Formula, Symmetry, System, Theory, Remark, Result
(100) Ba1 Sn2 Te3 surface, C2/c, d_slab = 14.0 Å, LDA, doubtful: it includes the strain energy of another functional's geometry, specific surface energy 0.35 J m-2
Be1 Ge1 Te4 Tl2, I-42m, -, HSE06, -, conduction-band effective mass 0.55 m₀
Bi1 Cu2 Pd9, P4/mmm, "neutral Bi-on-Cu antisite (Bi_Cu), calculated in a cell of 24 atoms", r²SCAN, -, density of states N(E) averaged over approximately EF ± 0.4 eV 0.726 states/eV per atom
Ga1 Sc3 Zn2, P4/mmm, "neutral Sc-on-Zn antisite (Sc_Zn), 24-atom simulation cell, with respect to the elemental phases", PET-MAD-S 1.6 (machine-learned potential), -, defect formation enthalpy ΔHf 1.51 eV
ordered In0.75Ga0.125Al0.125P, R3m, "neutral vacant In site (Va_In) (site 2 of 6), calculated in a cell of 48 atoms", GGA-PBEsol, -, theoretical HOMO-LUMO gap 0.000 eV
(001) Na1 O6 Pb2 Ru1 surface, P21/c, d_slab = 16.1 Å, GGA-PBEsol, -, density of states N(E) averaged over approximately EF ± 0.2 eV 0.298 states/eV per atom; spin polarisation near the Fermi level 46.23 %; maximum local spin moment 0.737 μ_B
S2 Sn1 Te2 Zr1, -, "P substituting for S (P_S) (next to 2 Sn and 1 Zr) in a sheet, substituted fraction x = 1/12", SOGGA, -, substitutional energy 1.67 eV
Ge2 In1 K1 O6, C2/c, "P substituting for O (P_O) (site 2 of 3), substituted fraction x = 1/24", HSE06, doubtful: it includes the strain energy of another functional's geometry, substitutional energy 5.52 eV